Computed values

We ran transition-state theory on r2SCAN+rVV10 on the reaction Si-H + NH3 → Si-NH2 + H2 of one molecule with one Si-H bond in silicon-rich hydrogenated amorphous silicon nitride (SiN:H) with 13% H (modelled as Si52N56H16) (at one 1.49 Å bond picked as typical, with the attacked Si bonded to 1 H, 2 N and 1 Si, and the leaving H to 1 Si) (remark: not checked against measurements; the glass is a bond-switching model; a higher saddle may lie on the way; no tunnelling or back reaction) and found that its log₁₀(k_0/s⁻¹) at 25 °C, with the zero-point term absorbed into the prefactor k_0 is 14.6, its log10 of the rate constant in s⁻¹ from the pre-reaction complex at 400 °C is 10.2, its log10 of the number of reactions per bond per second at 400 °C when equilibrated with the gas at 1 bar is -6.3, its log₁₀(k_0/s⁻¹) at 400 °C, with the zero-point term absorbed into the prefactor k_0 is 13.9, its log10 of the rate constant in s⁻¹ from the pre-reaction complex at 900 °C is 11.6 and its log10 of the number of reactions per bond per second at 900 °C when equilibrated with the gas at 1 bar is -1.4.

When the reaction B-O + H2S → B-SH + H-O of one molecule with one B-O bond in BPSG oxide with atomic ratios B/Si = 3/14 and P/Si = 2/14 (simulation cell Si28B6P4O75) (B–O scission at a site chosen as representative, 1.35 Å bond, target B bound to 3 O, leaving-group O shared by 1 B and 1 Si with a bridging angle of 142°) is calculated with transition-state theory on r2SCAN+rVV10 (remark: not checked against measurements; the glass is a bond-switching model; no tunnelling or back reaction), the log₁₀(k_0/s⁻¹) at 900 °C, with the zero-point term absorbed into the prefactor k_0 is 12.3.

When the reaction Si-O + HCl → Si-Cl + H-O of one molecule with one Si-O bond in SiO2 in a low-density amorphous state (single typical site: bond length 1.63 Å, Si under attack with 4 O neighbors, departing O with 2 Si neighbors and a bond angle of 127°) is calculated with transition-state theory on r2SCAN+rVV10 (remark: not checked against measurements; the glass is a bond-switching model; rough, as the saddle's unstable mode wasn't resolved; no tunnelling or back reaction), the log₁₀(k_0/s⁻¹) at 900 °C, with the zero-point term absorbed into the prefactor k_0 is 11.2.

When the reaction Ge-Se + HF → Ge-F + H-Se of one molecule with one Ge-Se bond in amorphous-phase GeSe (local geometry of one site selected for a low transition state: Ge–Se 2.55 Å, Ge–Se–Ge 107°, 2 Se nearest neighbours at the attacked Ge, 2 Ge at the leaving Se) is calculated with transition-state theory on r2SCAN+rVV10 (remark: not checked against measurements; a learned potential made the glass; the attacked bond doesn't fully break; no tunnelling or back reaction), the log₁₀(k_0/s⁻¹) at 25 °C, with the zero-point term absorbed into the prefactor k_0 is 14.4, the log10 of the rate constant in s⁻¹ from the pre-reaction complex at 400 °C is 8.6, the log10 of the number of reactions per bond per second at 400 °C when equilibrated with the gas at 1 bar is 4.4, the log₁₀(k_0/s⁻¹) at 400 °C, with the zero-point term absorbed into the prefactor k_0 is 13.4, the log10 of the rate constant in s⁻¹ from the pre-reaction complex at 900 °C is 10.4 and the log10 of the number of reactions per bond per second at 900 °C when equilibrated with the gas at 1 bar is 5.2.

We ran transition-state theory on r2SCAN+rVV10 on the reaction Si-Si + NH3 → Si-NH2 + H-Si of one molecule with one Si-Si bond in a-SiO_x with x = 1.75 (simulation cell: Si40O70) (breaking one 2.37 Å bond picked to give a low-energy transition state, where the target Si bonds to 2 O and 2 Si and the outgoing Si to 3 O and 1 Si, making angles of 103°, 112° and 117° with the bond being broken) (remark: not checked against measurements; the glass is a bond-switching model; other bonds change too; no tunnelling or back reaction) and found that its log₁₀(k_0/s⁻¹) at 25 °C, with the zero-point term absorbed into the prefactor k_0 is 15.6, its log10 of the rate constant in s⁻¹ from the pre-reaction complex at 400 °C is -4.9, its log10 of the number of reactions per bond per second at 400 °C when equilibrated with the gas at 1 bar is -10.2, its log₁₀(k_0/s⁻¹) at 400 °C, with the zero-point term absorbed into the prefactor k_0 is 14.1, its log10 of the rate constant in s⁻¹ from the pre-reaction complex at 900 °C is 2.8 and its log10 of the number of reactions per bond per second at 900 °C when equilibrated with the gas at 1 bar is -3.4.

When the reaction Si-N + H2 → Si-H + H-N of one molecule with one Si-N bond in amorphous-phase Si4O5N2 (one representative 1.71 Å bond, attacked Si coordinated by 1 O and 3 N, leaving N by 3 Si at 113° and 119° to that bond) is calculated with transition-state theory on r2SCAN+rVV10 (remark: not checked against measurements; a learned potential made the glass; the attacked bond doesn't fully break; no tunnelling or back reaction), the log₁₀(k_0/s⁻¹) at 25 °C, with the zero-point term absorbed into the prefactor k_0 is 10.8, the log10 of the rate constant in s⁻¹ from the pre-reaction complex at 400 °C is -9.3, the log10 of the number of reactions per bond per second at 400 °C when equilibrated with the gas at 1 bar is -13.6, the log₁₀(k_0/s⁻¹) at 400 °C, with the zero-point term absorbed into the prefactor k_0 is 10.7, the log10 of the rate constant in s⁻¹ from the pre-reaction complex at 900 °C is -0.9 and the log10 of the number of reactions per bond per second at 900 °C when equilibrated with the gas at 1 bar is -5.1.

We ran transition-state theory on r2SCAN+rVV10 on the reaction S-S + H2O → S-OH + H-S of one molecule with one S-S bond in amorphous-phase GeS2 (selected S–S bond, r = 2.06 Å, low TS energy, attacked S bound to 1 S and 1 Ge, leaving S bound to 1 S and 1 Ge at 106° to the bond) (remark: not checked against measurements; a learned potential made the glass; other bonds change too; no tunnelling or back reaction) and found that its log₁₀(k_0/s⁻¹) at 900 °C, with the zero-point term absorbed into the prefactor k_0 is 13.4.

We ran transition-state theory on r2SCAN+rVV10 on the reaction Si-O + CH3OH → Si-OCH3 + H-O of one molecule with one Si-O bond in organosilicate glass (SiCOH) with one methyl group to three Si (modelled as Si30C10O55H30) (at one 1.62 Å bond picked for a low transition state, with the attacked Si bonded to 4 O, and the leaving O to 2 Si at an angle of 122° to the bond) (remark: not checked against measurements; the glass is a bond-switching model; a higher saddle may lie on the way; no tunnelling or back reaction) and found that its log₁₀(k_0/s⁻¹) at 25 °C, with the zero-point term absorbed into the prefactor k_0 is 12.6, its log10 of the rate constant in s⁻¹ from the pre-reaction complex at 400 °C is 4.2, its log10 of the number of reactions per bond per second at 400 °C when equilibrated with the gas at 1 bar is 1.4, its log₁₀(k_0/s⁻¹) at 400 °C, with the zero-point term absorbed into the prefactor k_0 is 11.7, its log10 of the rate constant in s⁻¹ from the pre-reaction complex at 900 °C is 7.1 and its log10 of the number of reactions per bond per second at 900 °C when equilibrated with the gas at 1 bar is 2.9.

We ran transition-state theory on r2SCAN+rVV10 on the reaction Si-O + CH3OH → Si-OCH3 + H-O of one molecule with one Si-O bond in phosphosilicate glass (P/Si molar ratio 0.125, simulated as Si32P4O74) (single typical site: bond length 1.62 Å, Si under attack with 4 O neighbors, departing O with 2 Si neighbors and a bond angle of 131°) (remark: not checked against measurements; the glass is a bond-switching model; no tunnelling or back reaction) and found that its log₁₀(k_0/s⁻¹) at 900 °C, with the zero-point term absorbed into the prefactor k_0 is 13.2.

We ran transition-state theory on r2SCAN+rVV10 on the reaction Te-O + NH3 → Te-NH2 + H-O of one molecule with one Te-O bond in amorphous-phase TeO2 (at one 1.84 Å bond picked for a low transition state, with the attacked Te bonded to 4 O, and the leaving O to 1 Te) (remark: not checked against measurements; a learned potential made the glass; the attacked bond doesn't fully break; no tunnelling or back reaction) and found that its log₁₀(k_0/s⁻¹) at 25 °C, with the zero-point term absorbed into the prefactor k_0 is 14.9, its log10 of the rate constant in s⁻¹ from the pre-reaction complex at 400 °C is 7.7, its log10 of the number of reactions per bond per second at 400 °C when equilibrated with the gas at 1 bar is -2.6, its log₁₀(k_0/s⁻¹) at 400 °C, with the zero-point term absorbed into the prefactor k_0 is 13.8, its log10 of the rate constant in s⁻¹ from the pre-reaction complex at 900 °C is 10.0 and its log10 of the number of reactions per bond per second at 900 °C when equilibrated with the gas at 1 bar is 0.6.

We ran transition-state theory on r2SCAN+rVV10 on the reaction As-Se + HF → As-F + H-Se of one molecule with one As-Se bond in amorphous As2Se3 (at one 2.43 Å bond picked for a low product, with the attacked As bonded to 3 Se, and the leaving Se to 2 As at an angle of 88° to the bond) (remark: not checked against measurements; a learned potential made the glass; other bonds change too; the highest of 3 saddles; no tunnelling or back reaction) and found that its log₁₀(k_0/s⁻¹) at 900 °C, with the zero-point term absorbed into the prefactor k_0 is 12.7.

When the reaction Sn-O + H2O → Sn-OH + H-O of one molecule with one Sn-O bond in amorphous ZnSnO3 (at one 2.02 Å bond picked for a low transition state, with the attacked Sn bonded to 5 O, and the leaving O to 1 Zn and 2 Sn at angles of 117° and 141° to the bond) is calculated with transition-state theory on r2SCAN+rVV10 (remark: not checked against measurements; a learned potential made the glass; other bonds change too; includes the molecule's move from another atom, where it may react more easily; rough, as the saddle's unstable mode wasn't resolved; no tunnelling or back reaction), the log₁₀(k_0/s⁻¹) at 25 °C, with the zero-point term absorbed into the prefactor k_0 is 13.2, the log₁₀(k_0/s⁻¹) at 400 °C, with the zero-point term absorbed into the prefactor k_0 is 13.1 and the log₁₀(k_0/s⁻¹) at 900 °C, with the zero-point term absorbed into the prefactor k_0 is 13.1.

When the reaction Si-C + CH3OH → Si-OCH3 + H-C of one molecule with one Si-C bond in amorphous silicon oxycarbide with 9% C and no H (modelled as Si42C10O64) (at one 1.94 Å bond picked for a low transition state, with the attacked Si bonded to 3 O and 1 C, and the leaving C to 4 Si at angles of 106°, 110° and 114° to the bond) is calculated with transition-state theory on r2SCAN+rVV10 (remark: not checked against measurements; the glass is a bond-switching model; no tunnelling or back reaction), the log₁₀(k_0/s⁻¹) at 25 °C, with the zero-point term absorbed into the prefactor k_0 is 11.6, the log10 of the rate constant in s⁻¹ from the pre-reaction complex at 400 °C is 4.1, the log10 of the number of reactions per bond per second at 400 °C when equilibrated with the gas at 1 bar is 0.9, the log₁₀(k_0/s⁻¹) at 400 °C, with the zero-point term absorbed into the prefactor k_0 is 11.5, the log10 of the rate constant in s⁻¹ from the pre-reaction complex at 900 °C is 7.2 and the log10 of the number of reactions per bond per second at 900 °C when equilibrated with the gas at 1 bar is 2.1.

We ran transition-state theory on r2SCAN+rVV10 on the reaction Si-N + CH3OH → Si-OCH3 + H-N of one molecule with one Si-N bond in amorphous Si28B24N54C8H10 cell representing SiBCN with 8 at.% H (at a typical 1.75 Å bond making Si–N–Si angles of 99° and 125°, target Si bonded to 4 N, leaving N to 3 Si) (remark: not checked against measurements; the glass is a bond-switching model; other bonds change too; the attacked bond doesn't fully break; no tunnelling or back reaction) and found that its log₁₀(k_0/s⁻¹) at 25 °C, with the zero-point term absorbed into the prefactor k_0 is 12.0, its log₁₀(k_0/s⁻¹) at 400 °C, with the zero-point term absorbed into the prefactor k_0 is 11.3 and its log₁₀(k_0/s⁻¹) at 900 °C, with the zero-point term absorbed into the prefactor k_0 is 11.1.

When the reaction Ga-O + NH3 → Ga-NH2 + H-O of one molecule with one Ga-O bond in amorphous-phase InGaZnO4 (one representative site: d(Ga–O) = 1.84 Å, attacked Ga neighbors 4 O, leaving O neighbors 2 Ga + 1 Zn, ∠Ga–O–X = 115°, 122° from this bond) is calculated with transition-state theory on r2SCAN+rVV10 (remark: not checked against measurements; a learned potential made the glass; other bonds change too; includes the molecule's move from another atom, where it may react more easily; the attacked bond doesn't fully break; no tunnelling or back reaction), the log₁₀(k_0/s⁻¹) at 25 °C, with the zero-point term absorbed into the prefactor k_0 is 14.9, the log₁₀(k_0/s⁻¹) at 400 °C, with the zero-point term absorbed into the prefactor k_0 is 13.9 and the log₁₀(k_0/s⁻¹) at 900 °C, with the zero-point term absorbed into the prefactor k_0 is 13.6.

We ran transition-state theory on r2SCAN+rVV10 on the reaction Si-CH3 + H2S → Si-SH + CH4 of one molecule with one Si-CH3 bond in organosilicate glass (SiCOH) with one methyl group to each Si (modelled as Si22C22O33H66) (at one 1.85 Å bond picked for a low transition state, with the attacked Si bonded to 2 O and 2 C, and the leaving C to 3 H and 1 Si at angles of 111°, 111° and 113° to the bond) (remark: not checked against measurements; the glass is a bond-switching model; no tunnelling or back reaction) and found that its log₁₀(k_0/s⁻¹) at 900 °C, with the zero-point term absorbed into the prefactor k_0 is 12.0.

When the reaction Ge-Se + HBr → Ge-Br + H-Se of one molecule with one Ge-Se bond in amorphous-phase GeSe2 (at a typical 2.65 Å bond making Ge–Se–Ge angles of 97° and 105°, target Ge bonded to 3 Se, leaving Se to 3 Ge) is calculated with transition-state theory on r2SCAN+rVV10 (remark: not checked against measurements; a learned potential made the glass; the attacked bond doesn't fully break; no tunnelling or back reaction), the log₁₀(k_0/s⁻¹) at 25 °C, with the zero-point term absorbed into the prefactor k_0 is 13.1, the log10 of the rate constant in s⁻¹ from the pre-reaction complex at 400 °C is 5.6, the log10 of the number of reactions per bond per second at 400 °C when equilibrated with the gas at 1 bar is -2.5, the log₁₀(k_0/s⁻¹) at 400 °C, with the zero-point term absorbed into the prefactor k_0 is 13.0, the log10 of the rate constant in s⁻¹ from the pre-reaction complex at 900 °C is 8.8 and the log10 of the number of reactions per bond per second at 900 °C when equilibrated with the gas at 1 bar is 1.2.

When the reaction Al-O + H2O → Al-OH + H-O of one molecule with one Al-O bond in amorphous LaAlO3 (at one 1.75 Å bond picked as typical, with the attacked Al bonded to 4 O, and the leaving O to 2 Al and 2 La at angles of 85°, 121° and 126° to the bond) is calculated with transition-state theory on r2SCAN+rVV10 (remark: not checked against measurements; a learned potential made the glass; other bonds change too; includes the molecule's move from another atom, where it may react more easily; no tunnelling or back reaction), the log₁₀(k_0/s⁻¹) at 25 °C, with the zero-point term absorbed into the prefactor k_0 is 13.3, the log₁₀(k_0/s⁻¹) at 400 °C, with the zero-point term absorbed into the prefactor k_0 is 13.3 and the log₁₀(k_0/s⁻¹) at 900 °C, with the zero-point term absorbed into the prefactor k_0 is 13.4.